Sc3AgIn2 (space group P4/mmm), (110) surface, 9.5 Å film; PBEsol; workfunction 3.85 eV
barium titanium nickel arsenide BaTiNiAs$_{2}$, slab model of the (100) surface, ~12 Å thick, outermost Ti replaced by Ta; r²SCAN (remark: doubtful); workfunction 3.55 eV
intermetallic Ta$_{5}$Sn, slab model of the (010) surface, t$_{film}$ ≈ 14 Å, surface ∥ parent {110}_cubic; HSE06; workfunction 5.11 eV
LaScNiS3 (space group P21/m), (010) surface, 9.3 Å film; r²SCAN; workfunction 4.11 eV
zirconium titanium vanadium nitride ZrTi$_{2}$V$_{2}$N$_{5}$ (space group #139), (1 1 0)-oriented surface, 8.5-Å-thick slab; HSE06; workfunction 2.77 eV
Sc2FeAg (space group P4/mmm), (110) surface, 4.4 Å film; WC (remark: doubtful); workfunction 2.42 eV
(10$\bar{1}$0) Pd$_{3}$Ti$_{3}$Ge$_{2}$Si surface (space group #189), 5.7-Å-thick slab; PBEsol; workfunction 3.88 eV
intermetallic TiAuAl, slab model of the (11$\bar{2}$0) surface, ~11 Å thick, outermost Al replaced by Ga; HSE06 (remark: doubtful); workfunction 4.50 eV
intermetallic Zr$_{2}$Co$_{2}$Sn, slab model of the (100) surface, about 11 Å thick, orientation given in the ordered crystal's axes, with iridium in place of the outermost cobalt; HSE06; workfunction 3.42 eV
SnGeSSe (space group Pmmn), (100) surface, 6.0 Å film; r²SCAN (remark: doubtful); workfunction 4.25 eV
(1 0 1) intermetallic TiPtAu surface (space group #129), 9.3-Å-thick slab; TM; workfunction 4.91 eV
MnSe (space group P63/mmc), (11-20) surface, 5.6 Å film; PBEsol (remark: not the ground state); workfunction 4.60 eV
(1 1 0) intermetallic Sc$_{2}$RuPd surface (space group #123), 9.1-Å-thick slab; rev-vdW-DF2; workfunction 4.18 eV
LaYSbO2 (space group I4mm), (100) surface, 9.8 Å film; r²SCAN (remark: doubtful); workfunction 2.69 eV
(1 1 0) intermetallic Ti$_{3}$Co$_{5}$Al$_{2}$ surface (space group #123), 6.2-Å-thick slab; r²SCAN (remark: doubtful); workfunction 4.46 eV
zirconium cobalt silicide ZrCoSi (space group #129), (1 0 0)-oriented surface, 16.7-Å-thick slab; v2-sregTM; workfunction 3.96 eV